First-principles data

According to r2SCAN meta-GGA, LaYAu₂ (space group Amm2, no. 38) has a crystallographic density Dx of 10.03 g cm⁻³, a decomposition energy (negative if stable) of 20 meV/atom, a cohesive energy of 4.63 eV per atom and a density of states at the Fermi energy of 0.63 per eV per atom.
At the r2SCAN meta-GGA level, ZnMnCr₄S₈ (space group F4̄3m, no. 216) shows a crystallographic density Dx of 3.83 g cm⁻³ and a cohesive energy of 4.11 eV per atom.
According to r²SCAN+rVV10, BaSF (space group C2/m) has a crystallographic density Dx of 4.67 g cm⁻³, a decomposition energy (negative if stable) of -26 meV/atom and a cohesive energy of 5.05 eV per atom.
According to r²SCAN+rVV10, Ba₇In₃O₂ (space group Cmmm, no. 65) has a crystallographic density Dx of 5.65 g cm⁻³, a decomposition energy (negative if stable) of 6 meV/atom, a cohesive energy of 3.73 eV per atom and a density of states at the Fermi energy of 0.52 per eV per atom.
At the r2SCAN meta-GGA level, Fe₄AlSi₃ (space group P4/mmm, no. 123) shows a crystallographic density Dx of 6.71 g cm⁻³, a decomposition energy (negative if stable) of 1 meV/atom, a cohesive energy of 4.83 eV per atom and a density of states at the Fermi energy of 0.28 per eV per atom.
At the r2SCAN meta-GGA level, CsCl-type ScCu shows a crystallographic density Dx of 5.32 g cm⁻³, a decomposition energy (negative if stable) of -36 meV/atom, a cohesive energy of 4.23 eV per atom and a density of states at the Fermi energy of 0.62 per eV per atom.
According to r2SCAN meta-GGA, Ba₄Ti₃O₁₀ (space group I4/mmm, no. 139) has a crystallographic density Dx of 6.03 g cm⁻³, a decomposition energy (negative if stable) of 8 meV/atom and a cohesive energy of 6.31 eV per atom.
At the r2SCAN meta-GGA level, BaRhIn₄ (space group Pmma, no. 51) shows a crystallographic density Dx of 7.56 g cm⁻³, a decomposition energy (negative if stable) of 17 meV/atom, a cohesive energy of 3.39 eV per atom and a density of states at the Fermi energy of 0.29 per eV per atom.
According to r²SCAN+rVV10, Mg₃Pd₄Bi (space group R3̄m, no. 166) has a crystallographic density Dx of 8.74 g cm⁻³, a decomposition energy (negative if stable) of 25 meV/atom, a cohesive energy of 3.80 eV per atom and a density of states at the Fermi energy of 0.28 per eV per atom.
At the r²SCAN+U level, HoVO₃ (space group Pnma, no. 62) shows a crystallographic density Dx of 7.91 g cm⁻³ and a decomposition energy (negative if stable) of -44 meV/atom.
At the r2SCAN meta-GGA level, B20 TcSi shows a crystallographic density Dx of 7.84 g cm⁻³, a decomposition energy (negative if stable) of -17 meV/atom, a cohesive energy of 5.99 eV per atom and a density of states at the Fermi energy of 0.68 per eV per atom. When TcSi (P213) is measured, the density is 7.848 g/cm³ (X-ray).
According to r2SCAN meta-GGA, CaGaSn (space group P63/mmc) has a crystallographic density Dx of 4.95 g cm⁻³, a decomposition energy (negative if stable) of -20 meV/atom, a cohesive energy of 3.31 eV per atom and a density of states at the Fermi energy of 0.09 per eV per atom.
At the r2SCAN meta-GGA level, CaBiO3 (space group R3) shows a crystallographic density Dx of 6.64 g cm⁻³, a decomposition energy (negative if stable) of 12 meV/atom and a cohesive energy of 4.58 eV per atom.
At the r2SCAN meta-GGA level, Ca2CuGe2 (space group C2/m) shows a crystallographic density Dx of 4.53 g cm⁻³, a decomposition energy (negative if stable) of 6 meV/atom, a cohesive energy of 3.77 eV per atom and a density of states at the Fermi energy of 0.31 per eV per atom.
At the r2SCAN meta-GGA level, BaLa₈Ir₅ (space group C2/m, no. 12) shows a crystallographic density Dx of 7.72 g cm⁻³, a decomposition energy (negative if stable) of 6 meV/atom, a cohesive energy of 5.60 eV per atom and a density of states at the Fermi energy of 0.72 per eV per atom.
According to r2SCAN meta-GGA, Nb₂MoOs (space group Fm3̄m, no. 225) has a crystallographic density Dx of 12.03 g cm⁻³, a decomposition energy (negative if stable) of -82 meV/atom, a cohesive energy of 6.97 eV per atom and a density of states at the Fermi energy of 0.33 per eV per atom.
According to r²SCAN+rVV10, CaHfN₂ (space group R3̄m, no. 166) has a crystallographic density Dx of 7.94 g cm⁻³, a decomposition energy (negative if stable) of -187 meV/atom and a cohesive energy of 6.51 eV per atom.
According to r2SCAN meta-GGA, Ge(SeO3)2 (space group P21/c) has a crystallographic density Dx of 4.26 g cm⁻³, a decomposition energy (negative if stable) of -48 meV/atom and a cohesive energy of 4.01 eV per atom. When it is measured, the density is 4.336 g/cm³ (α, monoclinic, single crystal, X-ray density from lattice parameters).
According to r2SCAN meta-GGA, Cu₃NbTe₂Se₂ (space group Cmm2, no. 35) has a crystallographic density Dx of 5.88 g cm⁻³, a decomposition energy (negative if stable) of 2 meV/atom and a cohesive energy of 3.95 eV per atom.
According to r2SCAN meta-GGA, Sr₃Y₄O₉ (space group R32, no. 155) has a crystallographic density Dx of 4.91 g cm⁻³, a decomposition energy (negative if stable) of 80 meV/atom and a cohesive energy of 6.43 eV per atom.
According to r2SCAN meta-GGA, Th₂Hg₃Sn₃ (space group Pmmm, no. 47) has a crystallographic density Dx of 11.34 g cm⁻³, a decomposition energy (negative if stable) of 7 meV/atom, a cohesive energy of 3.28 eV per atom and a density of states at the Fermi energy of 0.55 per eV per atom.
At the r2SCAN meta-GGA level, wurtz-stannite Ag₂CdSiS₄ shows a crystallographic density Dx of 4.53 g cm⁻³, a decomposition energy (negative if stable) of -13 meV/atom and a cohesive energy of 3.48 eV per atom.
According to r2SCAN meta-GGA, SrGa2B2O7 (space group Cmcm) has a crystallographic density Dx of 4.29 g cm⁻³, a decomposition energy (negative if stable) of 5 meV/atom and a cohesive energy of 5.88 eV per atom.
At the r2SCAN meta-GGA level, Sc₃SnB (space group Pm3̄m, no. 221) shows a crystallographic density Dx of 4.37 g cm⁻³, a decomposition energy (negative if stable) of -11 meV/atom, a cohesive energy of 4.99 eV per atom and a density of states at the Fermi energy of 0.24 per eV per atom.